Simulation summary

trigonal Tl2MoO4 was studied in r2SCAN meta-GGA, where its effective mass of electrons equals 2.15 m0.
Pb2AuI7 in P-1 was studied in r²SCAN+rVV10, where its effective mass of electrons equals 0.74 m0.
Ra2SnO4 in I4/mmm was studied in r2SCAN meta-GGA, where its effective mass of electrons equals 0.33 m0.
alamosite (PbSiO3) was studied in r2SCAN meta-GGA, where its effective mass of electrons equals 1.11 m0.
Within r2SCAN meta-GGA, SrGa2O4 in I-4 is found to have an effective mass of electrons of 0.40 m0.
BiInBr6 in R-3 was studied in r²SCAN+rVV10, where its effective mass of electrons equals 1.08 m0.
Within r2SCAN meta-GGA, BaSnN2 in R-3m is found to have an effective mass of electrons of 0.48 m0.
Within r2SCAN meta-GGA, Zr3I2Br4 in Cm is found to have an effective mass of electrons of 0.70 m0.